Computed values

## Sc2MgPt [P4/mmm]
r2SCAN meta-GGA results
field gradient Vzz (Sc): 1.04 ×10²¹ V/m²
field gradient's asymmetry (Sc): 0.00
quadrupole coupling size (Sc): 5.52 MHz
highest NQR line (Sc): 1.18 MHz
field gradient Vzz (Mg): 0.89 ×10²¹ V/m²
field gradient's asymmetry (Mg): 0.00

## Na6VF8 [Fm-3m]
r2SCAN+U results
field gradient Vzz (Na): 0.41 ×10²¹ V/m²
field gradient's asymmetry (Na): 0.50
quadrupole coupling size (Na): 1.04 MHz
highest NQR line (Na): 0.539 MHz
field gradient Vzz (V): 0.00 ×10²¹ V/m²

## LaCo2Si [P63/mmc]
r2SCAN meta-GGA results
field gradient Vzz (La): -17.6 ×10²¹ V/m²
field gradient's asymmetry (La): 0.00
quadrupole coupling size (La): 87.8 MHz
highest NQR line (La): 18.8 MHz
field gradient Vzz (Co): 7.42 ×10²¹ V/m²
field gradient's asymmetry (Co): 0.00

## tetragonal FeCoRh2 [No. 119]
r2SCAN meta-GGA results
field gradient Vzz (Fe): -0.57 ×10²¹ V/m²
field gradient's asymmetry (Fe): 0.00
field gradient Vzz (Co): -3.32 ×10²¹ V/m²
field gradient's asymmetry (Co): 0.00
quadrupole coupling size (Co): 33.7 MHz
highest NQR line (Co): 7.22 MHz

## BiCrGeO5 [P-1]
r2SCAN+U results
field gradient Vzz (Bi): -59.3 ×10²¹ V/m²
field gradient's asymmetry (Bi): 0.19
quadrupole coupling size (Bi): 605 MHz
highest NQR line (Bi): 101 MHz
field gradient Vzz (Ge): 4.78 ×10²¹ V/m²
field gradient's asymmetry (Ge): 0.38

## SrTi(BO3)2 [R-3]
r2SCAN meta-GGA results
field gradient Vzz (O): 5.57 ×10²¹ V/m²
field gradient's asymmetry (O): 0.96
quadrupole coupling size (O): 3.45 MHz
highest NQR line (O): 0.918 MHz

## Ti2PtGa [P4/mmm]
r2SCAN meta-GGA results
field gradient Vzz (Ti): -2.83 ×10²¹ V/m²
field gradient's asymmetry (Ti): 0.01
quadrupole coupling size (Ti): 16.9 MHz
highest NQR line (Ti): 3.62 MHz
field gradient Vzz (Ga): -6.08 ×10²¹ V/m²
field gradient's asymmetry (Ga): 0.00

## tetragonal Sr3FeTiO7 [No. 107]
r2SCAN+U results
field gradient Vzz (Fe): -2.39 ×10²¹ V/m²
field gradient's asymmetry (Fe): 0.00
field gradient Vzz (Ti): 0.96 ×10²¹ V/m²
field gradient's asymmetry (Ti): 0.00
quadrupole coupling size (Ti): 5.74 MHz
highest NQR line (Ti): 1.23 MHz

## triclinic RbCuNb3Cl9 [No. 2]
r2SCAN meta-GGA results
field gradient Vzz (Rb): -1.21 ×10²¹ V/m²
field gradient's asymmetry (Rb): 0.37
quadrupole coupling size (Rb): 3.91 MHz
highest NQR line (Rb): 2.00 MHz
field gradient Vzz (Cu): 2.34 ×10²¹ V/m²
field gradient's asymmetry (Cu): 0.80

## tau-boride Ta2Co21B6
r2SCAN meta-GGA results
field gradient Vzz (Ta): 0.00 ×10²¹ V/m²
field gradient Vzz (B): 0.35 ×10²¹ V/m²
field gradient's asymmetry (B): 0.00
quadrupole coupling size (B): 0.342 MHz
highest NQR line (B): 0.171 MHz

## monoclinic Ca2Ir2In3Ge [No. 8]
r2SCAN meta-GGA results
field gradient Vzz (Ge): 10.6 ×10²¹ V/m²
field gradient's asymmetry (Ge): 0.46
quadrupole coupling size (Ge): 50.4 MHz
highest NQR line (Ge): 8.25 MHz

## trigonal GdYO2Se [No. 156]
r2SCAN meta-GGA results
field gradient Vzz (Se): 6.00 ×10²¹ V/m²
field gradient's asymmetry (Se): 0.00